[r²SCAN] IrRhZnSn(1 1 0) surface [F-43m, no. 216], 4.4 Å slab: surface energy σ = 1.45 J/m2
[GAM] La4Zn2O(0 0 1) surface [I4/mmm, no. 139], 7.3 Å slab (remark: doubtful: it includes the strain energy of another functional's geometry): surface energy σ = 0.52 J/m2
[PBEsol] NbFeGe(0 1 0) surface [Pnma, no. 62], 7.6 Å slab: surface energy σ = 2.53 J/m2
[PET-OMAD-S (machine-learned potential)] TiCuAl2 [R-3m], (11-20) surface, 4.2 Å film: surface energy σ = 1.47 J/m2
[PBEsol] Bi2O2Se [C2/c], (100) surface, 8.3 Å film: surface energy σ = 0.23 J/m2
[LDA] PtCu2Al(0 1 0) surface [C2/m, no. 12], 5.5 Å slab (remark: doubtful: it includes the strain energy of another functional's geometry): surface energy σ = 2.37 J/m2
[r²SCAN] CaRh2Al2 [P4/nmm], (100) surface, 4.3 Å film: surface energy σ = 1.35 J/m2
[GAM] U2Pd2Sn(1 0 0) surface [P4/mbm, no. 127], 7.4 Å slab (remark: doubtful: it includes the strain energy of another functional's geometry): surface energy σ = 1.12 J/m2
[LDA+U] K2PuCl6(1 1 0) surface [C2/m, no. 12], 5.9 Å slab (remark: doubtful: it includes the strain energy of another functional's geometry): surface energy σ = 0.06 J/m2
[HSE12s+SOC] BaPtAuBiSb(0 1 0) surface [P2_1/m, no. 11], 9.6 Å slab (remark: doubtful: it includes the strain energy of another functional's geometry): surface energy σ = 0.58 J/m2
[r²SCAN] Mn4RhCo3(1 0 0) surface [I4/mmm, no. 139], 10.1 Å slab: surface energy σ = 2.24 J/m2
[HSE06] W5Mo(1 1 0) surface [C2/m, no. 12], 9.0 Å slab (remark: doubtful: it includes the strain energy of another functional's geometry): surface energy σ = 4.20 J/m2
[GAM] YPd3Au4(0 1 0) surface [Immm, no. 71], 10.3 Å slab (remark: doubtful: it includes the strain energy of another functional's geometry): surface energy σ = 0.97 J/m2
[HSEsol] Zr4CuSe4S4(0 0 1) surface [F-43m, no. 216], 5.2 Å slab (remark: doubtful: it includes the strain energy of another functional's geometry): surface energy σ = 0.55 J/m2
[r2SCAN+D4] Ca4O3F2(0 0 1) surface [C2/m, no. 12], 14.3 Å slab: surface energy σ = 0.49 J/m2
[SCAN+rVV10] α-cristobalite GeO2 [P41212], (101) surface, 4.1 Å film (remark: doubtful: it includes the strain energy of another functional's geometry): surface energy σ = 0.47 J/m2